| Crystal | Space group | System | Functional | Remark | Result |
|---|---|---|---|---|---|
| orthorhombic MnFeCo₆ (011) surface | Amm2, orthorhombic | terminated by half a layer of Co, with MnCo beneath | r2SCAN meta-GGA | - | electron work function 4.37 eV |
| monoclinic HfO₂ | P2₁/c, monoclinic | vacancy–titanium defect pair (V_O–Ti_Hf) | r2SCAN meta-GGA | - | pair binding energy (positive means attraction) for (Ti_Hf–V_O)•• from Ti_Hf× + V_O•• 0.48 eV; pair binding energy (positive means attraction) for (Ti_Hf–V_O)• from Ti_Hf× + V_O• 0.78 eV; pair binding energy (positive means attraction) for (Ti_Hf–V_O)× from Ti_Hf′ + V_O• 0.73 eV; pair binding energy (positive means attraction) for (Ti_Hf–V_O)′ from Ti_Hf′ + V_O× 0.29 eV; pair binding energy (positive means attraction) for (Ti_Hf–V_O)′′ from Ti_Hf′′ + V_O× 0.36 eV |
| tetragonal Ta₄Rh₅ (301) surface | I4/mmm, tetragonal | Ta-terminated, with Ta₂Rh₅ beneath | r2SCAN meta-GGA | - | γ_surf 2.35 J m⁻² |
| monoclinic Sn₃O₄ | P2₁/c, monoclinic | - | r2SCAN+rVV10 with HSE06 band edges | - | p-type doping limit above the VBM 0.10 eV; n-type doping limit below the CBM -0.30 eV |
| CaTi2O4-type MgAl₂O₄ | - | substitutional nitrogen impurity at the oxygen site (N_O), Wyck. 4a, frac. coords. 0 0 0 | HSE06 hybrid DFT | further charges may be stable | acceptor ionization energy (0/-) 2.20 eV; (0/-) defect level below the bottom of the conduction band 4.92 eV |
| triclinic CoNi₇Si₈ (01-1) surface | P-1, triclinic | Ni-terminated, with Si, Si and Ni beneath | r2SCAN meta-GGA | - | electron work function 4.76 eV |
| V1.25Al0.75O3 | C2/c | random alloy | r2SCAN+U | - | mean first-shell distance R for V–O pairs 2.02 Å; mean first-shell distance R for Al–O pairs 1.94 Å |
| tetragonal Al₂GeSe (001) surface | I-42d, tetragonal | terminated by half a layer of Al, with GeSe beneath, from the bulk band edges | HSE06 hybrid DFT | - | ionization energy 5.97 eV |
| TmNi4Au | F-43m | (110) surface, ending in TmNi2Au over 2 Ni | r2SCAN meta-GGA | - | electron work function 3.87 eV |
| tetragonal SrPdSn₃ (101) surface | I4mm, tetragonal | terminated by half a layer of Sr, with Sn and Pd beneath | r2SCAN meta-GGA | - | electron work function 3.05 eV |
| cubic ZrW₂O₈ | P2₁3, cubic | substitutional fluorine impurity at the oxygen site (F_O), Wyck. 4a, frac. coords. 0.48 0.48 0.48 | r2SCAN with HSE06 band edges | - | (+/0) defect level above the top of the valence band 4.06 eV; donor ionization energy (+/0) 1.12 eV |
| half-Heusler MnAuSb | - | dilute-limit Ge incorporation | r2SCAN meta-GGA | it replaces Sb; with a chemical potential of 0.0 eV for the replaced atom | solution energy relative to the elemental solute 0.00 eV |
| rhombohedral ThHTeBr | R3m, rhombohedral | - | r2SCAN+rVV10 | - | calculated energy gap 2.22 eV |
| Si2N2O | Cmc21 | B on Si's site next to interstitial H | HSE06 hybrid DFT | B_Si–H_i(-2) is lower with its parts further apart | metastable (-/2-) defect level above the top of the valence band 3.95 eV; metastable (-/2-) defect level below the bottom of the conduction band 2.65 eV |
| hexagonal La₂O₃ | P-3m1, trigonal | substitutional aluminum impurity at the lanthanum site (Al_La) | HSE06 hybrid DFT | shallow levels aren't counted | most positive stable net charge 1 e; lowest stable charge state q_min -1 e |
| orthorhombic Rb₂VO(P₂O₇) | P2₁2₁2₁, orthorhombic | (011) slab, terminated by O (out of 3 O), with 2 O (out of 3 O) and RbO beneath, from the bulk band edges | r2SCAN+U | - | ionization energy 5.82 eV |
| trigonal In₂TeO₆ | P321, trigonal | substitutional carbon impurity at the oxygen site (C_O), Wyckoff position 6g (0.09, 0.21, 0.22) | HSE06 hybrid DFT | further charges may be stable | (4+/2+) defect level above the top of the valence band 2.52 eV; (4+/2+) defect level below the bottom of the conduction band 0.57 eV; (2+/0) defect level above the top of the valence band 2.72 eV; (2+/0) defect level below the bottom of the conduction band 0.36 eV |
| tetragonal rutile SnO₂ | - | niobium–aluminum defect pair (Nb_Sn–Al_Sn) | PBE0 | - | (+/0) defect level above the top of the valence band 0.77 eV |
| triclinic BiZrO₄ (010) surface | P-1, triclinic | terminated by 2 O, with Bi beneath, from the bulk band edges | r2SCAN meta-GGA | - | CBM depth below vacuum 4.32 eV |
| monoclinic ZnSiAsP | Cc, monoclinic | zinc vacancy (V_Zn) | DD-RSH-CAM | further charges may be stable | (-/2-) defect level above the top of the valence band 0.69 eV; (-/2-) defect level below the bottom of the conduction band 1.15 eV |
| alpha-Bi₂O₃ (10-1) surface | - | terminated by Bi (out of BiO), with O (out of BiO) and Bi beneath | r2SCAN meta-GGA | - | shift of the outer Bi atoms toward the vacuum, relative to the slab midplane -0.17 Å |
| rutile TiO2 | P42/mnm | vacancy of O next to a vacancy of O | HSE06 hybrid DFT | sensitive to the host's soft mode; v_O–v_O(+4) may not be converged | pair binding energy (positive means attraction) for (V_O–V_O)•••• from V_O•• + V_O•• 0.20 eV |
| tetragonal Sr₃O(CO₄) | I4/mcm, tetragonal | interstitial lithium (Liᵢ), in the growth environment that most promotes this defect | r2SCAN with HSE06 band edges | further charges may be stable | E_f(q = +1, EF = E_VBM) -0.93 eV; E_f(q = 0, EF = E_VBM) 4.60 eV |
| tetragonal YAgSe₂ (100) surface | P-42₁m, tetragonal | Se-terminated, with YAg beneath | r2SCAN meta-GGA | - | γ_surf 0.56 J m⁻² |
| bixbyite In2O3 | Ia-3 | Mg on In's site | r2SCAN meta-GGA | the host may rearrange around Mg_In(+1) | (+/0) defect level above the top of the valence band -0.05 eV |
| Ni3Ge | I4/mmm | (112) surface, ending in Ni3Ge over Ni3Ge | r2SCAN meta-GGA | - | electron work function 4.92 eV |
| triclinic CuMg₂(PO₄)₂ (011) surface | P-1, triclinic | Mg-terminated, with O beneath | r2SCAN meta-GGA | - | occupied surface-state level above the bulk VBM 0.38 eV; average surface stress (fxx + fyy)/2 (positive in tension) -1.8 N/m |
| Rh2O3(II)-type Al₂O₃ (100) surface | - | O-terminated, with Al beneath | r2SCAN meta-GGA | - | occupied surface-state level above the bulk VBM 0.72 eV; bulk CBM minus lowest unoccupied surface-state energy 0.99 eV; average surface stress (fxx + fyy)/2 (positive in tension) -1.4 N/m |
| GaSb | - | antimony vacancy (V_Sb) | HSE06 hybrid DFT | v_Sb(-1) can rearrange into a lower defect; v_Sb can rearrange into a lower defect | spin magnetic moment in the -1 charge state 0 μ_B |
| ZnO | - | vacancy–nitrogen defect pair (V_O–N_O) | r2SCAN meta-GGA | - | metastable (+/0) defect level above the top of the valence band 1.35 eV; metastable acceptor ionization energy (0/-) 0.95 eV |
| tetragonal ScMn₄Al₈ (101) surface | I4/mmm, tetragonal | terminated by half a layer of Al, with Al and Mn₂Al₂ beneath and, on the other side, terminated by half a layer of Al, with ScMn₂Al₂ beneath | r2SCAN meta-GGA | - | γ_avg 1.68 J m⁻²; average isotropic surface stress (positive = tensile) 0.2 N/m |
| CdZnTe2 | Cm | F on Te's site, site 2a at 0.68 0 0.53 | r2SCAN+rVV10 with HSE06 band edges | - | zero-phonon line for electron capture in charge state 0 1.28 eV; reorganization energy for electron capture by the q = 0 defect 0.98 eV; mean phonon energy of the q → q − 1 electron-capture transition with q = 0 10 meV; lower bound on the HR factor for electron capture at charge 0 97.0; classical energy barrier to non-radiative electron capture by the defect in charge state 0 0.02 eV |